{"formula": "m-HfO2", "case": "strontium-tungsten pair (Sr(Hf)–W(Hf)), charge 0, atom: W with 7 O at 1.83 to 2.25 Å, part of the defect", "xc": "r2SCAN ΔSCF", "remark": "such values missed their lab check, which had only other elements", "core-level W 4f binding-energy shift (relative to W on Hf's site at charge +2) [eV]": -0.57, "initial-state part of the W 4f shift (relative to W on Hf's site at charge +2) [eV]": -0.63, "final-state (screening) part of the W 4f shift (relative to W on Hf's site at charge +2) [eV]": 0.06}
{"formula": "cubic In2O3", "case": "tungsten-zinc pair (W(In)–Zn(In)), charge +2, on the In site with 6 O at 2.13 to 2.23 Å, atom: W with 6 O at 1.83 to 2.14 Å, part of the defect", "xc": "HSE06 ΔSCF on r2SCAN geometries", "remark": "such values missed their lab check, which had only other elements", "core-level W 4f binding-energy shift (relative to W on In's site at charge +3) [eV]": -0.54}